Q: What does DFT-PBEsol give for HgTi2Si2N5 in R-3m?
A: The formation enthalpy is -1.3 eV per atom.

Task: estimate the DFT-HSE06 result for K₂Mg₂TeO₆ in C2/m.
Answer: computed band-gap energy 5.0 eV

Task: estimate the r2SCAN, of the electrons alone, at long wavelengths result for Cs₂TeSe₂ in Imm2.
Answer: birefringence Δn 1.016 and optical refractive index 2.458

Task: estimate the DFT-HSE06 result for HgInAlS₄ in I-4.
Answer: atomic volume 25 A^3/atom

Task: estimate the DFT-r2SCAN result for ordered KMnSb₀.₅P₀.₅ in P4mm.
Answer: atomic volume 26 A^3/atom

Task: estimate the r2SCAN+rVV10 result for Ba₄OBr₃Cl₃ in P6₃mc.
Answer: lowest optical phonon frequency at Γ 41 cm-1, highest zone-centre vibrational frequency including the LO shift 363 cm-1 and average frequency of the IR-active modes 115 cm-1

Task: estimate the DFT-HSE06 result for CaMn₂As₂ in P-3m1.
Answer: computed minimum direct energy gap 2.16 eV

Q: What does r2SCAN, of the electrons alone, at long wavelengths give for LN-type zinc metatitanate?
A: The optical refractive index is 2.351 and the birefringence Δn is 0.144.

Q: What does r2SCAN+rVV10 give for Ba₂HgAs₂ in Pmma?
A: The theoretical density is 6.35 g cm⁻³, the energy relative to competing phases is 55 meV per atom, the E_coh per atom is 3.30 eV per atom and the DOS(E_F) is 0.05 per eV per atom.

Task: estimate the DFT-r2SCAN result for LiAl(CN₂)₂ in Pbcn.
Answer: atomic volume 10 A^3/atom

Q: What does DFT-r2SCAN give for BaPb₂F₆ in Immm?
A: The formation enthalpy is -3.1 eV per atom.

Q: What does DFT-r2SCAN give for gallium oxide bromide in Pmmn?
A: The atomic volume is 18 A^3/atom.

Q: What does DFT-r2SCAN give for CrB-type scandium monosilicide in Cmcm?
A: The width of the spectral range with hyperbolic behavior is 0.42 eV, the CIELAB chroma C*_ab is 4, the L* value is 71, the CIELAB a* is 0.00, the color coordinate b* is -4 and the lowest plasma energy ħω_p over all polarisations is 2.37 eV.

Q: What does DFT-PBEsol give for CrB-type YGe in Cmcm?
A: The logarithmic average phonon frequency ω_log is 16.9 meV and the electron–phonon coupling constant times mean square phonon energy is 93 meV².

Task: estimate the DFT-r2SCAN result for ZnGa₂TiN₄ in I-42m.
Answer: formation enthalpy -0.8 eV per atom

Q: What does DFT-r2SCAN give for Li₄MgSb₂ in P3m1?
A: The formation enthalpy is -0.7 eV per atom.

Q: What does DFT-r2SCAN give for Th₂(CN₂)N₂ in P6₃/mmc?
A: The static relative permittivity is 18.

Q: What does DFT-r2SCAN give for ZrCuSn in P6₃mc?
A: The formation enthalpy is -0.4 eV per atom.

Task: estimate the scattering in proportion to the density of states in r2SCAN with spin-orbit coupling result for NaLi₃TiSe₄ in P-43m (temperature: 600, doping: 21).
Answer: Seebeck coefficient at 600 K and an electron concentration of 10²¹ cm⁻³ with a scattering rate proportional to the density of states -166 μV/K and Seebeck coefficient at 600 K and a hole concentration of 10²¹ cm⁻³ with a scattering rate proportional to the density of states 142 μV/K

Task: estimate the rev-vdW-DF2 result for LiCa₂SbTe₄ in I4/mmm.
Answer: atomic volume 30 A^3/atom

Q: What does DFT-r2SCAN give for SrS3 in Pmmn?
A: The atomic volume is 26 A^3/atom.

Q: What does DFT-r2SCAN give for LiSrBiSe₃ in Imm2?
A: The high-frequency relative permittivity is 10.62.

Q: What does DFT-HSE06 give for Cs₂LiTaS₄ in Fddd?
A: The atomic volume is 34 A^3/atom.

Q: What does DFT-r2SCAN give for CaMgPd in P-62m?
A: The theoretical density is 4.24 g cm⁻³, the energy relative to competing phases is 9 meV per atom, the E_coh per atom is 3.22 eV per atom and the DOS(E_F) is 0.35 per eV per atom.

Task: estimate the DFT-r2SCAN result for RbBrF6 in R-3.
Answer: magnetic moment 0.0 μ_B/atom

Task: estimate the DFT-r2SCAN result for silver vanadium trioxide in R3c.
Answer: formation enthalpy -1.8 eV per atom

Task: estimate the DFT-r2SCAN result for CsLuF₄ in P2₁/c.
Answer: atomic volume 20 A^3/atom

Task: estimate the r2SCAN+rVV10 result for SrTiCl₆ in P4₂/m.
Answer: formation enthalpy -2.3 eV per atom

Task: estimate the an independent-particle absorption spectrum (r2SCAN+rVV10, shifted to HSE06's gap) result for Hg₂As₃Br in C2/c (remark: by direct transitions alone, 0.39 eV above the indirect gap).
Answer: optical absorption edge taken at α = 1 μm⁻¹ 1.85 eV

Task: estimate the r2SCAN+rVV10 result for Tl₄SnS₄ in P2₁/c.
Answer: formation enthalpy -0.5 eV per atom

When WP (Pnma) is measured, the superconducting temperature is 1.01 K (B31).
Q: What does anisotropic Eliashberg theory in PBEsol give for MnP-type WP in Pnma?
A: The critical temperature within the anisotropic Migdal–Eliashberg formalism is 0.7 K.

Task: estimate the DFT-r2SCAN result for LiCa2Ag2 in Immm.
Answer: electron-phonon resistivity at 300 K 12 micro-ohm cm